First-principles data

GGA-PBEsol run on BaPbSr2Hf4O12 (space group I4/mmm), +1% biaxial strain in the (001) plane finished: electron effective mass = 0.77 m_0
BLYP run on BaAl2TiO6 (space group P4/mmm) finished: calculated minimum direct band gap = 0.906 eV
PET-OMAD-S (machine-learned potential) run on ordered Sc₀.₇₅Al₀.₂₅N (space group Cmmm, No. 65), +1.6% biaxial strain in the (001) plane finished: cell volume per atom = 10.8 Å3/atom
MACE-MPA-0 (machine-learned potential) run on IrAgNiAl₉ (space group P4mm, No. 99) finished: Hill shear modulus = 21.35 GPa, Hill Young's modulus E_H = 60.33 GPa, stiffness matrix element C11 = 168.5 GPa, stiffness matrix element C12 = 87.68 GPa, stiffness matrix element C13 = 89.85 GPa, stiffness matrix element C33 = 168.7 GPa
PBE+D3(BJ) run on AuGaBr4 (space group C2/m), on the lattice of AuInBr4 finished: calculated band gap = 0.39 eV
GGA-PBEsol run on HfZrTi2O8 (space group Pm), -2% uniaxial strain along [001] finished: electron effective mass = 0.96 m_0
GGA-PBEsol run on Sr₂ZrRuO₆ (space group C2/m, No. 12), +0.75% uniaxial strain along [100] finished: N(E) within ~0.2 eV of E_F = 0.259 states/eV per atom, spin polarisation of the electronic states near the Fermi level = -94.93 %, maximum local spin moment = 1.065 Bohr magnetons, strain-induced change in total energy = 0.418 meV per atom, applied uniaxial stress (σ > 0 for tension) = 1.462 GPa
r²SCAN run on BaPbHf₂O₆ (space group P4/mmm, No. 123), +1.8% shear strain between [100] and [001] (remark: doubtful) finished: electron effective mass = 0.82 m_0